AM05 gives a Bi$_{\mathrm{Ti}}$ center (site 1 of 4) in Ti$_7$NbN$_8$ (#166) (14.3% Bi-doped) a density of states within about 0.4 eV of the Fermi energy of 0.375 states/eV per atom.
HSE06 gives MgPt$_2$Al (#123) a density of states within about 0.4 eV of the Fermi energy of 0.223 states/eV per atom.
PBEsol gives a CaRh$_2$Ge$_2$(100) slab (#139) (4.1 Å thin film) an E$_{vac}$ − E$_F$ of 4.3 eV.
vdW-DF-cx gives the (10-10) surface of Y2PdAs2 (P63mc) (14.7 Å film) (remark: doubtful: it includes the strain energy of another functional's geometry) a surface energy per unit area of 1.8 J/m².
mBEEF predicts that a Ba$_2$CuO$_4$(001) slab (#139) (12.8 Å thin film) has an E$_{vac}$ − E$_F$ of 3.4 eV.
PBEsol gives a Fr$_2$PdH$_6$(110) slab (#225) (12.8 Å thin film) an ionization energy of 5.0 eV.
r2SCAN gives CaIn$_2$ (#194) a heat of formation of -0.6 eV atom⁻¹.
HSE06 gives a Ti$_{\mathrm{Y}}$ center (12-fold site) in Y$_2$Pt$_5$Si$_2$ (#123) (1 out of 8) (remark: doubtful: it includes the strain energy of another functional's geometry) a ΔE$_{sub}$ of 1.4 eV.
PBEsol predicts that Ga substituting for Al in Zr3RhCu2Al3 (P-62m) (16.7% Ga) has a density of states within about 0.4 eV of the Fermi energy of 0.758 states/eV per atom.
PET-OMAD-S (machine-learned potential) gives CdHg$_2$Zn$_2$Te$_5$ (#5) a lowest Γ-point phonon frequency excluding acoustic modes (imaginary reported as negative) of 27.73 cm⁻¹.
HSE06 predicts that Rb$_2$PoCl$_6$ (#87) has a theoretical maximum gap around the Fermi energy of 4.240 eV and a theoretical energy gap between occupied and unoccupied states of 4.240 eV.
HSE06 predicts that a Bi$_{\mathrm{Si}}$ center in L12 trinickel silicide (1 out of 8) has a density of states within about 0.4 eV of the Fermi energy of 0.307 states/eV per atom.
r2SCAN+D3(BJ) gives a Ge$_{\mathrm{In}}$ center in chalcopyrite silver indium sulfide (1 out of 8) a theoretical maximum gap around the Fermi energy of 0.597 eV and a theoretical energy gap between occupied and unoccupied states of 0.000 eV. In experiments on undoped AgInS2 (chalcopyrite, I-42d), the band gap is 1.91 eV (300 K, direct, photoconductivity).
PET-OMAD-S (machine-learned potential) gives Sc3AsSe2 (C2/m) a cell volume per atom of 20 Å³/atom.
HSEsol gives a (100) film of BaPt2Zn4 (about 8 Å thick (on the ordered crystal's own axes), with Cd for the outermost Zn) an E$_{vac}$ − E$_F$ of 3.8 eV.
optB88-vdW gives Ca$_3$Ni$_7$SiGe (#160) (remark: doubtful: it includes the strain energy of another functional's geometry) a heat of formation of -0.4 eV atom⁻¹.